Computed values

According to r2SCAN with a full core hole, a random O atom in InGaZnO4 quenched into the amorphous state at 270 K ps⁻¹ (pristine) (remark: such values missed their lab check; a learned potential made the glass) has a scatter (1σ) of the centroid of the O K-edge absorption (over 64 sites) of 0.24 eV, a centroid of the O K-edge absorption (over 528 to 548 eV, with 1 eV broadening, calibrated to ZnO's measured peak, mean over the 3 sites where it's bonded to 2 Ga and 1 Zn) of 538.62 eV, a centroid of the O K-edge absorption (over 528 to 548 eV, with 1 eV broadening, calibrated to ZnO's measured peak, mean over the 4 sites where it's bonded to 3 Ga) of 538.73 eV, a centroid of the O K-edge absorption (over 528 to 548 eV, with 1 eV broadening, calibrated to ZnO's measured peak, mean over the 8 sites where it's bonded to 2 In and 1 Ga) of 538.43 eV, a centroid of the O K-edge absorption (over 528 to 548 eV, with 1 eV broadening, calibrated to ZnO's measured peak, mean over the 3 sites where it's bonded to 2 In, 1 Ga and 1 Zn) of 538.34 eV and a centroid of the O K-edge absorption (over 528 to 548 eV, with 1 eV broadening, calibrated to ZnO's measured peak, mean over the 3 sites where it's bonded to 2 In and 2 Zn) of 538.34 eV.